First-principles data

Q: What does HSE06 give for Hf at the Ge position adjacent to N at the O position in hexagonal germanium oxide (charge +1, spin 1, about C1 symmetry)?
A: The combined contribution of all germanium atoms to the net spin magnetisation is 0.00 electrons, the combined contribution of all hafnium atoms to the net spin magnetisation is -0.02 electrons, the combined contribution of all nitrogen atoms to the net spin magnetisation is 1.87 electrons and the combined contribution of all oxygen atoms to the net spin magnetisation is 0.14 electrons.

Task: estimate the DD-PBE0 on HSE06 geometries result for Mn on Si's site in zinc-blende SiGe (F-43m) (an ordered alloy, charge +1, spin 1, about Td symmetry) (remark: may be spin-contaminated).
Answer: combined contribution of all germanium atoms to the net spin magnetisation -1.22 electrons, combined contribution of all manganese atoms to the net spin magnetisation 3.81 electrons and combined contribution of all silicon atoms to the net spin magnetisation -0.59 electrons

Q: What does HSE06 give for Ge on La's site next to Y on La's site in hexagonal La2O3 (P-3m1) (charge 0, spin 1/2, about Cs symmetry) (remark: this charge is never the stable one)?
A: The combined contribution of all germanium atoms to the net spin magnetisation is 0.44 electrons, the combined contribution of all lanthanum atoms to the net spin magnetisation is 0.05 electrons, the combined contribution of all oxygen atoms to the net spin magnetisation is 0.50 electrons and the combined contribution of all yttrium atoms to the net spin magnetisation is 0.00 electrons.

Task: estimate the r2SCAN on HSE06 geometries result for Ge at the In position adjacent to Mg at the In position in bixbyite indium sesquioxide (Ia-3) (charge +1, spin 1/2, on the In site with 6 O at a mean 2.18 Å and the In site with 6 O at a mean 2.19 Å, about C1 symmetry) (remark: a lower, rearranged state exists).
Answer: combined contribution of all germanium atoms to the net spin magnetisation 0.00 electrons, combined contribution of all indium atoms to the net spin magnetisation -0.02 electrons, combined contribution of all magnesium atoms to the net spin magnetisation -0.01 electrons and combined contribution of all oxygen atoms to the net spin magnetisation 1.03 electrons